Calculated properties

formula, system, functional, remark, result
antipolar orthorhombic (Pbca) HfO2 with Sr on 3.12% of the cation sites and compensating vacancies on 1.56% of the O sites, "clamped to the polar phase's (111) plane at -2% biaxial strain, in its own lowest orientation, one quasi-random Hf31SrO63 cell", HSE06 on r²SCAN+rVV10 geometries, not checked against measurements, "HOMO energy relative to the polar Pca2_1 film, anion-aligned -0.09 eV; CBM position referenced to the CBM of the polar Pca21 film, using anion alignment 0.32 eV"
Si, "substitutional germanium atom complexed with a substitutional zinc atom, charge 0, spin 1, about Cs symmetry, nucleus: Si with 4 Si at 2.36 Å, 3.83 Å from the atom with the most spin, mean of 2 alike", DD-PBE0 on HSE06 geometries, the ground state is unsure; the isotropic part lacks core polarization, isotropic hyperfine interaction with the ²⁹Si nucleus -5.50 MHz; axial spin-dipolar term b of the ²⁹Si A-tensor (A∥ = a_iso + 2b) -2.29 MHz